{"formula": "MgV2O4", "sg": "I41/a", "xc": "r2SCAN+U", "computed band-gap energy [eV]": 1.42}
{"formula": "Ti5TaC5", "sg": "C2/m", "xc": "r²SCAN", "computed band-gap energy [eV]": 0.00}
{"formula": "GdGa0.5Sc0.5O3", "sg": "Pnma", "case": "random alloy", "xc": "HSE06", "computed band-gap energy [eV]": 6.16}
{"formula": "Gd0.625Y0.375VO4", "sg": "I41/amd", "case": "random alloy", "xc": "HSE06", "computed band-gap energy [eV]": 4.50}
{"formula": "CuIn0.25Al0.75Te2", "sg": "I-42d", "case": "substitutionally disordered alloy", "xc": "HSE06", "computed band-gap energy [eV]": 1.85}
{"formula": "Mg0.1Zn0.9SiAs2", "sg": "I-42d", "case": "substitutionally disordered alloy", "xc": "HSE06", "computed band-gap energy [eV]": 1.78}
{"formula": "HgTeS (S content 74.3%)", "sg": "F-43m", "case": "substitutionally disordered alloy", "xc": "HSE06", "computed band-gap energy [eV]": 0.17}
{"formula": "CdTe0.114S0.886", "sg": "F-43m", "case": "random alloy", "xc": "HSE06", "computed band-gap energy [eV]": 1.89}
{"formula": "alpha-quartz GeO2", "sg": "P3121", "xc": "r²SCAN", "computed band-gap energy [eV]": 4.22, "observed": "band gap 6.6 eV (hexagonal, quartz type)"}
{"formula": "Ga1.5Sc0.5O3", "sg": "C2/m", "case": "random alloy", "xc": "HSE06", "computed band-gap energy [eV]": 4.58}
{"formula": "ZrS3", "sg": "P21/m", "xc": "r2SCAN+rVV10", "computed band-gap energy [eV]": 1.44, "observed": "optical gap 2.17 eV (monoclinic, single crystal, optical transmission)"}
{"formula": "Sc2Ge1.8Si0.2O7", "sg": "C2/m", "case": "random alloy", "xc": "HSE06", "computed band-gap energy [eV]": 6.41}